We ran rev-vdW-DF2 on trigonal CdGeSb2Te5 (P3m1) (under biaxial strain of +2% in the (0001) plane, other dimensions fixed) and found that its mean distance to the nearest neighbour is 3.045 Å, its shortest distance from Cd to its first shell of neighbours is 3.058 Å and its longest distance from Cd to its first shell of neighbours is 3.071 Å.

We ran PBEsol on monoclinic Ir2PtPdSi4 (Pm) (at the lattice parameters of Ir2PtCoSi4) and found that its mean distance to the nearest neighbour is 2.384 Å and its mean distance from the Pd site to its 10 nearest neighbours is 2.620 Å.

When cubic hafnium monocarbide (HfC) (Fm-3m) (at the lattice parameters of NbC) is calculated with PBE, the mean distance to the nearest neighbour is 2.239 Å and the mean distance from the Hf site to its 6 nearest neighbours is 2.239 Å.

We ran PBEsol on tetragonal lead zirconate titanate 50/50 (Pb2ZrTiO6) (P4/mmm) (at the lattice parameters of Ba2ZrTiO6) and found that its mean distance to the nearest neighbour is 2.179 Å and its mean distance from the Pb site to its 12 nearest neighbours is 2.891 Å.